Calculated properties

vdW-DF-cx predicts that SnCuO2 in P4mm (remark: doubtful: it relaxed to a cell whose proportions differ from the given one's by over 8%) has a lowest optical phonon at the zone centre (negative if imaginary) of 149.6 cm⁻¹. PBE+D3(BJ) gives As2SeTe2 in R-3m a lowest optical phonon at the zone centre (negative if imaginary) of 56.18 cm⁻¹. MACE-MPA-0 (machine-learned potential) predicts that MoPt in P4/mmm (in the CoPt lattice) has a lowest optical phonon at the zone centre (negative if imaginary) of 190.5 cm⁻¹. As measured, ZrO2 (phase not stated) has an electronic permittivity of 4.84, a refractive index of 2.1 (at 633 nm) and a size of the birefringence of 0.07. DFT (PBEsol) gives anatase-type zirconium oxide a lowest optical phonon at the zone centre (negative if imaginary) of 121.8 cm⁻¹, a mean electronic relative permittivity of 4.476, a long-wavelength refractive index (mean over directions) of 2.116 and a birefringence (extraordinary less ordinary index) of -0.048. DFT (PBE) predicts that α-cobalt metal (-4.5% biaxial strain parallel to (0001), zero out-of-plane strain) has a lowest optical phonon at the zone centre (negative if imaginary) of 163.2 cm⁻¹. PET-OMat-S (machine-learned potential) predicts that MgCu2ZrO4 in P-6m2 has a lowest optical phonon at the zone centre (negative if imaginary) of 13.10 cm⁻¹. DFT (LDA) predicts that lanthanum yttriate in P3m1 (+1.5% uniaxial strain parallel to [0001]) has a lowest optical phonon at the zone centre (negative if imaginary) of 122.1 cm⁻¹. MACE-MPA-0 (machine-learned potential) predicts that ordered Ba0.5Sr0.5PbO3 in Imm2 has a lowest optical phonon at the zone centre (negative if imaginary) of -49.96 cm⁻¹. DFT (LDA) gives ordered AlSe0.5S0.5 in P-6m2 a lowest optical phonon at the zone centre (negative if imaginary) of 23.46 cm⁻¹. SevenNet-l3i5 (machine-learned potential) gives Sr2FeTaO6 in P4/mmm a lowest optical phonon at the zone centre (negative if imaginary) of 70.94 cm⁻¹. MACE-MPA-0 (machine-learned potential) predicts that ordered CuIn0.5Ga0.5O2 in P-3m1 (-1.2% isotropic strain within the (0001) plane) has a lowest optical phonon at the zone centre (negative if imaginary) of 44.53 cm⁻¹. PET-OMat-S (machine-learned potential) gives RuFeTe2Se2 in P2/m (+1.5% biaxial strain parallel to (100), zero out-of-plane strain) a lowest optical phonon at the zone centre (negative if imaginary) of 111.6 cm⁻¹. SevenNet-l3i5 (machine-learned potential) predicts that KLaHf2O6 in Pmm2 has a lowest optical phonon at the zone centre (negative if imaginary) of 42.69 cm⁻¹. DFT (PBE) predicts that ordered Mg0.8Zn0.2S in I4/m has a lowest optical phonon at the zone centre (negative if imaginary) of 32.01 cm⁻¹. DFT (PBEsol) gives Ba2HfZrO6 in P4/mmm (+1.5% uniaxial strain along [001]) a lowest optical phonon at the zone centre (negative if imaginary) of 83.31 cm⁻¹ and a mean electronic relative permittivity of 4.836. DFT (PBEsol) predicts that an ultrathin sheet of tantalum(IV) sulfide (biaxial strain ε∥ = +1.6%) has a lowest optical phonon at the zone centre (negative if imaginary) of 217.9 cm⁻¹.